DFT results

We ran ωB97X-D3(BJ) on gaseous Si(vinyl)F⁺ (doublet, cation of: fluoro(vinyl)silicon) and found that its q_Hirshfeld(Si) is 0.82 e, its net Hirshfeld charge of the vinyl fragment is 0.28 e, its q_Hirshfeld(F) is -0.10 e, its Hirshfeld atomic spin population of silicon is 0.72, its Hirshfeld ρ_spin(vinyl) is 0.21 and its Hirshfeld atomic spin population of fluorine is 0.07.

We ran ωB97X-D3(BJ) on gaseous SiMe(NMe2)2 (name: bis(dimethylamido)(methyl)silicon) and found that its q_Hirshfeld(Si) is 0.29 e, its Hirshfeld (stockholder) charge of the coordinated methyl group is -0.09 e, its lowest Hirshfeld charge on a single dimethylamido ligand is -0.12 e, its highest Hirshfeld charge on an NMe2 ligand is -0.08 e, its Hirshfeld atomic spin population of silicon is 0.66 and its spin population on the CH₃ ligand from Hirshfeld analysis is 0.11.

When gaseous SiH3(SH)⁻ (doublet, anion of: (sulfanyl)silane) is calculated with ωB97X-D3(BJ) (remark: the ion is at best metastable), the q_Hirshfeld(Si) is -0.11 e, the min. Hirshfeld charge, single terminal H on central Si is -0.17 e, the Hirshfeld charge of the most positive terminal H attached to the central Si is -0.13 e, the Hirshfeld charge q(SH) is -0.46 e, the Hirshfeld atomic spin population of silicon is 0.58 and the lowest spin population from Hirshfeld analysis for a terminal hydrogen attached to the silicon centre is 0.01.

When gaseous Si(OEt) (name: ethoxosilicon) is calculated with ωB97X-D3(BJ), the q_Hirshfeld(Si) is 0.13 e, the Hirshfeld partial charge of the ethoxo group is -0.13 e, the Hirshfeld atomic spin population of silicon is 0.89 and the spin population on the ethoxido ligand from Hirshfeld analysis is 0.11.

When gaseous SiCl2(PH3)⁺ (doublet, cation of: dichloro(phosphine)silicon) is calculated with ωB97X-D3(BJ), the q_Hirshfeld(Si) is 0.37 e, the Hirshfeld charge per Cl atom is 0.01 e, the Hirshfeld fragment charge q(phosphine) is 0.61 e, the Hirshfeld atomic spin population of silicon is 0.65, the unpaired spin population on each chlorine from Hirshfeld analysis is 0.11 and the Hirshfeld spin population of the coordinated phosphine is 0.12.

When gaseous Si(NMe2)3⁺ (singlet, cation of: tris(dimethylamido)silicon) is calculated with ωB97X-D3(BJ), the q_Hirshfeld(Si) is 0.62 e and the Hirshfeld charge on each NMe2 ligand is 0.13 e.

When gaseous SiOCl2⁻ (doublet, anion of: dichlorooxosilicon) is calculated with ωB97X-D3(BJ), the q_Hirshfeld(Si) is 0.14 e, the q_Hirshfeld(O) is -0.57 e, the Hirshfeld charge per Cl atom is -0.28 e, the Hirshfeld atomic spin population of silicon is 0.62, the Hirshfeld atomic spin population of oxygen is 0.16 and the unpaired spin population on each chlorine from Hirshfeld analysis is 0.11.

We ran ωB97X-D3(BJ) on gaseous SiH3I⁻ (doublet, anion of: iodosilane) and found that its q_Hirshfeld(Si) is -0.04 e, its lowest Hirshfeld partial charge on any H atom is -0.14 e, its Hirshfeld charge of the most positive hydrogen atom is -0.12 e, its q_Hirshfeld(I) is -0.58 e, its Hirshfeld atomic spin population of silicon is 0.60 and its lowest Hirshfeld spin population on a single H atom is 0.02.

We ran ωB97X-D3(BJ) on gaseous SiCl3(NMe2)⁺ (doublet, cation of: trichloro(dimethylamino)silane) and found that its q_Hirshfeld(Si) is 0.42 e, its Hirshfeld charge per Cl atom is 0.00 e, its dimethylamido ligand charge (Hirshfeld) is 0.58 e, its Hirshfeld atomic spin population of silicon is 0.03, its unpaired spin population on each chlorine from Hirshfeld analysis is 0.00 and its Hirshfeld α − β electron population of the N(CH₃)₂ fragment is 0.93.

We ran ωB97X-D3(BJ) on gaseous Si(NHMe)⁻ (triplet, anion of: (methylamido)silicon) (remark: a ground state's spin is unsure; the ion is at best metastable) and found that its q_Hirshfeld(Si) is -0.64 e, its Hirshfeld charge on the methylamido ligand is -0.36 e, its Hirshfeld atomic spin population of silicon is 1.73 and its Hirshfeld spin population on the methylamido ligand is 0.27.

When gaseous SiEtCl⁺ (doublet, cation of: chloro(ethyl)silicon) is calculated with ωB97X-D3(BJ), the q_Hirshfeld(Si) is 0.67 e, the ethyl group Hirshfeld charge q(Et) is 0.22 e, the q_Hirshfeld(Cl) is 0.10 e, the Hirshfeld atomic spin population of silicon is 0.65, the Hirshfeld spin on the Et ligand is 0.24 and the Hirshfeld atomic spin population of chlorine is 0.11.

When gaseous Si(tBu)Cl3⁻ (doublet, anion of: (tert-butyl)trichlorosilane) is calculated with ωB97X-D3(BJ), the q_Hirshfeld(Si) is 0.19 e, the tBu group charge (Hirshfeld) is -0.31 e, the lowest Hirshfeld partial charge on any Cl atom is -0.33 e, the Hirshfeld charge of the most positive chlorine atom is -0.22 e, the Hirshfeld atomic spin population of silicon is 0.53 and the Hirshfeld spin population on the tert-butyl ligand is 0.07.

We ran ωB97X-D3(BJ) on gaseous Si(O)H⁺ (singlet, rearranged, cation of: hydridooxosilicon) and found that its q_Hirshfeld(Si) is 0.92 e, its q_Hirshfeld(O) is -0.21 e and its q_Hirshfeld(H) is 0.29 e.

We ran ωB97X-D3(BJ) on gaseous SiH(OEt)⁻ (doublet, anion of: ethoxohydridosilicon) and found that its q_Hirshfeld(Si) is -0.43 e, its Hirshfeld charge of the monatomic H ligand on the Si center is -0.17 e, its Hirshfeld partial charge of the ethoxo group is -0.40 e, its Hirshfeld atomic spin population of silicon is 0.83, its Hirshfeld spin density on the terminal H of the central Si atom is 0.04 and its spin population on the ethoxido ligand from Hirshfeld analysis is 0.13.

We ran ωB97X-D3(BJ) on gaseous SiH2(NiPr2) (name: (diisopropylamido)dihydridosilicon) and found that its q_Hirshfeld(Si) is 0.18 e, its partial charge (Hirshfeld) per terminal H on the central Si is -0.08 e, its Hirshfeld charge on the diisopropylamido ligand is -0.02 e, its Hirshfeld atomic spin population of silicon is 0.68, its Hirshfeld spin population ρ_spin of each single-atom H substituent on the central Si is 0.06 and its Hirshfeld spin population on the diisopropylamido ligand is 0.20.

When gaseous SiFBr2⁻ (singlet, anion of: dibromofluorosilyl radical) is calculated with ωB97X-D3(BJ), the q_Hirshfeld(Si) is -0.01 e, the q_Hirshfeld(F) is -0.27 e and the Hirshfeld charge per Br atom is -0.36 e.